Computed values

Task: estimate the r²SCAN-L result for monoclinic Sr₂HgO₂Cl₂ in C2/m, no. 12.
Answer: computed smallest direct gap 3.780 eV

Q: What does DFT-PBEsol give for rhombohedral cesium rhodium telluride (CsRhTe₂) in R3̄m, no. 166?
A: The mean electron effective mass is 0.17 m_e.

Q: What does MACE-MPA-0 (machine-learned potential) give for tetragonal KBa₂PO in P4/mmm, no. 123?
A: The volume is 28.8 Å³/atom.

Task: estimate the evGW0@r²SCAN result for monoclinic gallium vanadium oxide (GaVO₄) in C2/m, no. 12 (at the lattice parameters of AlVO₄).
Answer: computed band gap 4.47 eV

Q: What does PET-OMat-S (machine-learned potential) give for L12 Pd₃Sn in Pm3̄m, no. 221 (under biaxial strain of +3.6% in the (001) plane, other dimensions fixed)?
A: The lowest optical phonon at the zone centre (negative if imaginary) is 72.82 cm⁻¹.

Q: What does DFT-PBEsol give for NbAu3 in P4/mmm?
A: The lowest optical phonon at the zone centre (negative if imaginary) is 67.22 cm⁻¹.

Q: What does PET-OMAD-S (machine-learned potential) give for rhombohedral In₃Ga₂As₄Sb in R3m, no. 160 (at 4.5 GPa)?
A: The volume is 25.3 Å³/atom.

Task: estimate the MS-B86bl result for monoclinic BaPbHfZrO₆ in Cm, no. 8 (remark: doubtful).
Answer: hole mass (harmonic mean over directions) 1.584 m_e

Task: estimate the HSE06+D3(BJ) result for monoclinic hafnium titanium telluride (HfTiTe₄) in P2/m, no. 10 (at 3 GPa).
Answer: lowest optical phonon at the zone centre (negative if imaginary) 85.86 cm⁻¹

Task: estimate the hybrid DFT (HSE06) result for tetragonal titanium niobium tin arsenide (TiNbSn₂As₂) in P4mm, no. 99.
Answer: formation energy -0.24 eV/atom

Task: estimate the DFT-PBEsol result for Cd3Hg2Te5 in R3m (remark: without LO-TO splitting).
Answer: highest zone-center phonon frequency 154 cm-1

Task: estimate the DFT (r2SCAN) result for rhombohedral mercury copper sulfide (Hg₂Cu₃S₅) in R3m, no. 160.
Answer: density of states within about 0.2 eV of the Fermi level 0.643 states/eV per atom